KCr$_2$Te$_4$ (potassium chromium telluride) [P2$_1$/m] by r²SCAN+rVV10 (remark: the magnetic order is undecided) → net magnetization 0.8 μB/atom